Simulation summary

Task: estimate the DFT-r2SCAN result for an O atom (bonded to 2 In and 2 Zn; 3.56 Å from the defect) at interstitial H (charge -1; as a hydroxyl; nearest metals Zn at 2.4 Å, Zn at 2.5 Å, Ga at 2.5 Å, In at 2.8 Å and Ga at 3.0 Å) in amorphous InGaZnO_x (In/Ga/Zn molar ratio 2/1/3) (remark: such values missed their lab check; a learned potential made the glass; metals trap two of the electrons, and in HSE06 such forms are almost never as stable as charge +1; includes a lasting rearrangement of the glass).
Answer: C_Q (e²qQ/h) of ¹⁷O -3.01 MHz and electric field gradient asymmetry parameter 0.62

Task: estimate the HSE06 on r2SCAN geometries result for an O atom (bonded to 2 In and 2 Zn; 3.30 Å from the defect) at an O vacancy (charge +2; the missing O was bonded to 4 In; nearest metals In at 2.6 Å, In at 2.7 Å, In at 2.7 Å, In at 2.8 Å and Zn at 3.4 Å) in In-Zn-O in the amorphous phase (In:Zn at. ratio 1:1) (remark: such values missed their lab check; a learned potential made the glass; includes a lasting rearrangement of the glass).
Answer: C_Q (e²qQ/h) of ¹⁷O -4.36 MHz

Task: estimate the HSE06 on r2SCAN geometries result for an O atom (bonded to 2 Ga at 1.81 to 1.83 Å) in Ga2O3 in the amorphous state (quenched structure 5, no defects) (remark: such values missed their lab check; a learned potential made the glass; the sign means little, as η is near 1).
Answer: C_Q (e²qQ/h) of ¹⁷O 4.99 MHz

Q: What does DFT-r2SCAN give for an O atom (bonded to 2 In and 2 Zn; 3.72 Å from the defect) at interstitial H (charge -1; as H on metal; nearest metals Zn at 1.6 Å, Zn at 1.7 Å, Zn at 2.0 Å, Zn at 2.6 Å and Zn at 3.4 Å) in In-Zn-O in the amorphous phase (In:Zn at. ratio 1:3) (remark: such values missed their lab check; a learned potential made the glass; usually not the lowest form at this charge; the sign means little, as η is near 1)?
A: The C_Q (e²qQ/h) of ¹⁷O is -2.53 MHz and the electric field gradient asymmetry parameter is 0.96.

Task: estimate the LAK on r2SCAN geometries result for an O atom (bonded to 3 In and 1 Ga; 2.88 Å from the defect) at an O vacancy holding one H (charge -1; as H on metal; the missing O was bonded to 2 In and 2 Zn; nearest metals Zn at 1.9 Å, In at 2.2 Å, In at 2.3 Å, Zn at 2.3 Å and Zn at 3.0 Å) in amorphous InGaZnO_x (In/Ga/Zn molar ratio 3/1/1) (remark: such values missed their lab check; a learned potential made the glass; it may ionize in a larger cell; metals trap two of the electrons, and in HSE06 such forms are almost never as stable as charge +1).
Answer: C_Q (e²qQ/h) of ¹⁷O -1.49 MHz

Q: What does LAK on r2SCAN geometries give for an O atom (bonded to 1 In and 3 Zn; 3.24 Å from the defect) at an O vacancy (charge 0; the missing O was bonded to 4 Zn; nearest metals Zn at 1.6 Å, Zn at 1.8 Å, Zn at 1.9 Å, Zn at 2.6 Å and Ga at 3.5 Å) in amorphous InGaZnO_x (In/Ga/Zn molar ratio 1/3/6) (remark: such values missed their lab check; a learned potential made the glass)?
A: The C_Q (e²qQ/h) of ¹⁷O is -0.96 MHz.

Q: What does LAK on r2SCAN geometries give for an O atom (bonded to 1 In and 3 Zn; 3.66 Å from the defect) at interstitial H (charge -1; as a hydroxyl; nearest metals Zn at 2.6 Å, In at 2.7 Å, Ga at 2.8 Å, Zn at 2.8 Å and In at 2.8 Å) in amorphous In-Ga-Zn oxide (In:Ga:Zn = 5:1:6) (remark: such values missed their lab check; a learned potential made the glass; it may ionize in a larger cell; metals trap two of the electrons, and in HSE06 such forms are almost never as stable as charge +1)?
A: The C_Q (e²qQ/h) of ¹⁷O is 3.35 MHz.

Task: estimate the DFT-r2SCAN result for an O atom (bonded to 1 Ga and 2 Zn at 1.83 to 1.95 Å) in Ga-Zn-O in the amorphous phase (Ga:Zn at. ratio 1:2) (quenched structure 6, no defects) (remark: such values missed their lab check; a learned potential made the glass; the sign means little, as η is near 1).
Answer: C_Q (e²qQ/h) of ¹⁷O 4.37 MHz and electric field gradient asymmetry parameter 0.93

Task: estimate the DFT-r2SCAN result for an O atom (bonded to 4 In; 3.93 Å from the defect) at an O vacancy with one H 3.1 Å away (charge -1; as H on metal; the missing O was bonded to 4 In; the metals nearest to the vacant site are In at 1.7 Å, In at 1.9 Å, In at 2.2 Å, In at 3.1 Å and In at 3.7 Å) in amorphous InGaZnO_x (In/Ga/Zn molar ratio 10/1/1) (remark: such values missed their lab check; a learned potential made the glass; it may ionize in a larger cell; metals trap two of the electrons, and in HSE06 such forms are almost never as stable as charge +1).
Answer: C_Q (e²qQ/h) of ¹⁷O 1.77 MHz and electric field gradient asymmetry parameter 0.52

Task: estimate the DFT-r2SCAN result for an O atom (bonded to 3 Ga; 3.29 Å from the defect) at an O vacancy holding two H (charge +2; as one H on metal and a hydroxyl; the missing O was bonded to 3 Ga; nearest metals Ga at 1.9 Å, Ga at 1.9 Å, Ga at 3.1 Å, Ga at 3.8 Å and Ga at 3.9 Å) in In-Ga-O in the amorphous phase (In:Ga at. ratio 1:5) (remark: such values missed their lab check; a learned potential made the glass).
Answer: C_Q (e²qQ/h) of ¹⁷O 5.17 MHz and electric field gradient asymmetry parameter 0.60

Task: estimate the HSE06 on r2SCAN geometries result for an O atom (bonded to 2 Ga and 1 Zn at 1.83 to 1.97 Å) in Ga-Zn-O in the amorphous phase (Ga:Zn at. ratio 2:1) (quenched structure 5, no defects) (remark: such values missed their lab check; a learned potential made the glass).
Answer: C_Q (e²qQ/h) of ¹⁷O 5.28 MHz

Q: What does HSE06 on r2SCAN geometries give for an O atom (neighbours Ga at 1.92 Å (which has 5 O), In at 2.11 Å (5 O), In at 2.23 Å (6 O), In at 2.40 Å (4 O); 2.73 Å from the defect) at an O vacancy (charge 0; the missing O was bonded to 2 In and 1 Ga; nearest metals Ga at 1.6 Å, In at 2.0 Å, In at 2.3 Å, In at 3.6 Å and In at 3.7 Å) in In-Ga-O in the amorphous phase (In:Ga at. ratio 1:1) (remark: such values missed their lab check; a learned potential made the glass)?
A: The C_Q (e²qQ/h) of ¹⁷O is -2.29 MHz and the electric field gradient asymmetry parameter is 0.26.

Task: estimate the LAK on r2SCAN geometries result for an O atom (bonded to 3 In; 3.77 Å from the defect) at an O vacancy holding one H (charge -1; as H on metal; the missing O was bonded to 3 In; nearest metals In at 1.4 Å, In at 2.2 Å, In at 2.6 Å, In at 3.6 Å and Ga at 3.8 Å) in amorphous InGaZnO_x (In/Ga/Zn molar ratio 4/1/1) (remark: such values missed their lab check; a learned potential made the glass; metals trap two of the electrons, and in HSE06 such forms are almost never as stable as charge +1; includes a lasting rearrangement of the glass).
Answer: C_Q (e²qQ/h) of ¹⁷O 5.01 MHz

Task: estimate the HSE06 on r2SCAN geometries result for an O atom (bonded to 2 In and 2 Zn; 2.46 Å from the defect) at an O vacancy holding two H (charge 0; as two H on metals; the missing O was bonded to 2 In and 2 Zn; nearest metals In at 2.1 Å, Zn at 2.2 Å, Zn at 2.4 Å, In at 2.8 Å and Zn at 3.0 Å) in In-Zn-O in the amorphous phase (In:Zn at. ratio 1:2) (remark: such values missed their lab check; a learned potential made the glass; includes a lasting rearrangement of the glass; the sign means little, as η is near 1).
Answer: C_Q (e²qQ/h) of ¹⁷O 1.33 MHz

Task: estimate the HSE06 on r2SCAN geometries result for an O atom (bonded to 1 In, 1 Ga and 1 Zn at 1.87 to 2.14 Å) in amorphous In-Ga-Zn oxide (In:Ga:Zn = 2:3:1) (defect-free, quenched sample 7) (remark: such values missed their lab check; a learned potential made the glass).
Answer: C_Q (e²qQ/h) of ¹⁷O -4.60 MHz

Task: estimate the HSE06 on r2SCAN geometries result for an O atom (bonded to 3 Ga; 3.54 Å from the defect) at interstitial H (charge -1; as a hydroxyl; nearest metals Zn at 2.4 Å, Ga at 2.5 Å, Zn at 2.6 Å, Ga at 2.6 Å and In at 3.1 Å) in amorphous InGaZnO_x (In/Ga/Zn molar ratio 1/4/1) (remark: such values missed their lab check; a learned potential made the glass; metals trap two of the electrons, and in HSE06 such forms are almost never as stable as charge +1; includes a lasting rearrangement of the glass).
Answer: C_Q (e²qQ/h) of ¹⁷O 6.40 MHz

Q: What does DFT-r2SCAN give for an O atom (bonded to 3 In; 3.15 Å from the defect) at an O vacancy holding two H (charge +2; as one H on metal and a hydroxyl; the missing O was bonded to 1 In and 2 Ga; nearest metals Ga at 2.0 Å, Ga at 2.1 Å, In at 2.4 Å, In at 3.0 Å and Ga at 3.7 Å) in amorphous In-Ga oxide (In:Ga = 2:1) (remark: such values missed their lab check; a learned potential made the glass)?
A: The C_Q (e²qQ/h) of ¹⁷O is 5.56 MHz and the electric field gradient asymmetry parameter is 0.70.

Q: What does LAK on r2SCAN geometries give for an O atom (neighbours Ga at 1.84 Å (which has 4 O), Ga at 1.92 Å (4 O), Ga at 1.93 Å (4 O); 2.0 Å from the defect) at an O vacancy holding one H (charge +1; as H on metal; the missing O was bonded to 3 Ga; nearest metals Ga at 1.9 Å, Ga at 2.0 Å, Ga at 2.3 Å, Ga at 3.4 Å and Ga at 3.4 Å) in Ga-Zn-O in the amorphous phase (Ga:Zn at. ratio 5:1) (remark: such values missed their lab check; a learned potential made the glass)?
A: The C_Q (e²qQ/h) of ¹⁷O is 6.06 MHz and the electric field gradient asymmetry parameter is 0.44.

Task: estimate the HSE06 on r2SCAN geometries result for an O atom (neighbours In at 2.12 Å (which has 5 O), In at 2.13 Å (5 O), In at 2.16 Å (4 O); 2.64 Å from the defect) at interstitial H (charge -1; as H on metal; nearest metals In at 1.9 Å, In at 2.0 Å, In at 2.8 Å, In at 3.0 Å and In at 3.3 Å) in In2O3 in the amorphous state (remark: such values missed their lab check; a learned potential made the glass; usually not the lowest form at this charge).
Answer: C_Q (e²qQ/h) of ¹⁷O 4.69 MHz and electric field gradient asymmetry parameter 0.77

Task: estimate the HSE06 on r2SCAN geometries result for an O atom (bonded to 1 Ga and 3 Zn; to 3 Zn without the defect; 3.78 Å from the defect) at interstitial H (charge -1; as a hydroxyl; nearest metals Zn at 2.4 Å, Zn at 2.5 Å, Zn at 2.6 Å, Zn at 2.6 Å and Zn at 2.8 Å) in amorphous Ga-Zn oxide (Ga:Zn = 1:5) (remark: such values missed their lab check; a learned potential made the glass; it may ionize in a larger cell; metals trap two of the electrons, and in HSE06 such forms are almost never as stable as charge +1; includes a lasting rearrangement of the glass).
Answer: C_Q (e²qQ/h) of ¹⁷O -2.67 MHz

Q: What does DFT-r2SCAN give for an O atom (bonded to 2 In, 1 Ga and 1 Zn; 3.41 Å from the defect) at interstitial H (charge -1; as a hydroxyl; nearest metals Zn at 2.4 Å, Zn at 2.5 Å, Zn at 2.6 Å, Zn at 2.7 Å and In at 2.8 Å) in amorphous In-Ga-Zn oxide (In:Ga:Zn = 1:1:2) (remark: such values missed their lab check; a learned potential made the glass; it may ionize in a larger cell; metals trap two of the electrons, and in HSE06 such forms are almost never as stable as charge +1)?
A: The C_Q (e²qQ/h) of ¹⁷O is 3.56 MHz and the electric field gradient asymmetry parameter is 0.40.

Task: estimate the LAK on r2SCAN geometries result for an O atom (bonded to 1 In, 1 Ga and 1 Zn; 3.24 Å from the defect) at interstitial H (charge -1; as H on metal; nearest metals Zn at 1.6 Å, Zn at 1.8 Å, Zn at 2.7 Å, Zn at 3.0 Å and Ga at 3.1 Å) in amorphous InGaZnO_x (In/Ga/Zn molar ratio 1/1/4) (remark: such values missed their lab check; a learned potential made the glass; usually not the lowest form at this charge).
Answer: C_Q (e²qQ/h) of ¹⁷O 4.45 MHz

Q: What does HSE06 on r2SCAN geometries give for an O atom (bonded to 4 In; 3.04 Å from the defect) at an O vacancy (charge 0; the missing O was bonded to 3 In; nearest metals In at 1.6 Å, In at 1.9 Å, In at 2.1 Å, In at 3.6 Å and In at 3.6 Å) in In-Zn-O in the amorphous phase (In:Zn at. ratio 5:1) (remark: such values missed their lab check; a learned potential made the glass; the sign means little, as η is near 1)?
A: The C_Q (e²qQ/h) of ¹⁷O is 2.48 MHz.

Q: What does DFT-r2SCAN give for an O atom (bonded to 1 Ga and 3 Zn; 3.25 Å from the defect) at an O vacancy holding one H (charge +1; as H on metal; the missing O was bonded to 2 Ga and 1 Zn; nearest metals Zn at 1.9 Å, Ga at 2.0 Å, Ga at 3.1 Å, Zn at 3.3 Å and Zn at 3.5 Å) in Ga-Zn-O in the amorphous phase (Ga:Zn at. ratio 1:1) (remark: such values missed their lab check; a learned potential made the glass)?
A: The C_Q (e²qQ/h) of ¹⁷O is 2.60 MHz and the electric field gradient asymmetry parameter is 0.62.

Q: What does DFT-r2SCAN give for an O atom (bonded to 1 In and 2 Ga at 1.85 to 2.21 Å) in In-Ga-O in the amorphous phase (In:Ga at. ratio 1:2) (quenched structure 8, no defects) (remark: such values missed their lab check; a learned potential made the glass)?
A: The C_Q (e²qQ/h) of ¹⁷O is 4.90 MHz and the electric field gradient asymmetry parameter is 0.48.

Task: estimate the LAK on r2SCAN geometries result for an O atom (neighbours Ga at 1.84 Å (which has 4 O), Zn at 2.02 Å (4 O), In at 2.11 Å (5 O); 3.22 Å from the defect) at an O vacancy (charge +2; the missing O was bonded to 4 Zn; nearest metals Zn at 2.3 Å, Zn at 2.4 Å, Zn at 2.4 Å, Zn at 3.3 Å and Zn at 3.4 Å) in InGaZnO4 in the amorphous state (remark: such values missed their lab check; a learned potential made the glass).
Answer: C_Q (e²qQ/h) of ¹⁷O 3.85 MHz and electric field gradient asymmetry parameter 0.50

Task: estimate the HSE06 on r2SCAN geometries result for an O atom (bonded to 3 In; 2.78 Å from the defect) at an O vacancy holding one H (charge +1; as H on metal; the missing O was bonded to 3 In and 1 Zn; nearest metals In at 1.9 Å, In at 2.3 Å, In at 2.3 Å, Zn at 2.7 Å and In at 3.3 Å) in In-Zn-O in the amorphous phase (In:Zn at. ratio 2:1) (remark: such values missed their lab check; a learned potential made the glass).
Answer: C_Q (e²qQ/h) of ¹⁷O 5.53 MHz